Calculations on the gas-phase reaction Al(hfac)3 + H2O → Al(OH)(hfac)2 + Hhfac (hfac: hexafluoroacetylacetonato) with ωB97M(2)//PBE0-D3(BJ) (remark: not checked against measurements) yield a reaction enthalpy at 298 K of 107.0 kJ/mol.